Compound	Symmetry	Case	Method	Remark	Result
Ga2AlP3	Cm, #8	(010) in-plane biaxial strain of -1%	PBEsol+D3(BJ)	-	hole mass (harmonic mean over directions) 0.320 m_e
Pd3Ni2AgIn2	R3m, #160	-	DFT-HSE06	-	formation energy -0.28 eV/atom
Ga3Al5N7P	P3m1	-	DFT-PBEsol	-	calculated band gap 0.00 eV
ZnTl3AsSe4	P1, #1	(001) in-plane biaxial strain of -0.5%	CHGNet 0.3.0 (machine-learned potential)	doubtful: it relaxed to a cell whose proportions differ from the given one's by over 8%	energy relative to the unstrained cell -0.002 meV/atom; mean in-plane stress, positive in tension -0.041 GPa